DFT results

SiO2 (silicon dioxide) (C2), -1.5% uniaxial strain along [100] by EV93 => orientationally averaged electronic relative permittivity εr,∞ 2.014, directionally averaged long-wavelength refractive index 1.419; vs experiment: unstrained SiO2 (phase not stated): refractive index = 1.54 (powder, filler pigment); unstrained SiO2 (α-quartz, P3121): electronic permittivity = 2.4